{"compound": "C15 titanium diberyllide", "method": "PBE", "formation energy [eV per atom]": -0.2}
{"compound": "SrPdP", "space_group": "P-6m2", "method": "PBEsol", "formation energy [eV per atom]": -1.0}
{"compound": "InCu2Y2", "space_group": "No. 127", "method": "r2SCAN", "formation energy [eV per atom]": -0.4}
{"compound": "Ca", "space_group": "P63/mmc", "method": "r²SCAN+rVV10", "formation energy [eV per atom]": 0.0}
{"compound": "Zn4PbTe5", "space_group": "No. 156", "method": "r2SCAN", "formation energy [eV per atom]": -0.5}
{"compound": "Ga4SnS4", "space_group": "I-4", "method": "r²SCAN+rVV10", "formation energy [eV per atom]": -0.6}
{"compound": "Na2HfF6", "space_group": "P21/c", "method": "r2SCAN", "formation energy [eV per atom]": -3.7}
{"compound": "La5Ru2", "space_group": "C2/c", "method": "r2SCAN", "formation energy [eV per atom]": -0.3}
{"compound": "Tm2LiPS2", "space_group": "No. 160", "method": "r2SCAN", "formation energy [eV per atom]": -2.0}
{"compound": "AuLi3Te2", "space_group": "No. 72", "method": "HSE06", "formation energy [eV per atom]": -0.9}
{"compound": "MgRb2SiSe4", "space_group": "No. 70", "method": "r²SCAN+rVV10", "formation energy [eV per atom]": -1.2}
{"compound": "Be4MgS5", "space_group": "No. 5", "method": "r2SCAN", "formation energy [eV per atom]": -1.3}
{"compound": "CrLuB4", "space_group": "No. 65", "method": "r2SCAN", "formation energy [eV per atom]": -0.7}
{"compound": "RuV2Si", "space_group": "No. 216", "method": "r2SCAN", "formation energy [eV per atom]": -0.5}
{"compound": "Rh2MgBaH4", "space_group": "No. 123", "method": "r²SCAN+rVV10", "formation energy [eV per atom]": -0.4}
{"compound": "RbAlO2 (rubidium aluminate)", "space_group": "No. 227", "method": "r2SCAN", "formation energy [eV per atom]": -2.8}